Calculations on the reaction Rh(CH2CHCHCH2)(Cp)* + H* → Rh(CH2CHCHCH2)* + CpH* on Rh(100) with r²SCAN+rVV10//rev-vdW-DF2 (remark: this method puts whole depositions too far uphill; an adsorbate's ring lies on the surface, and has nearly left its metal) yield a reaction energy E_rxn, non-interacting separate adsorbates of 0.08 eV.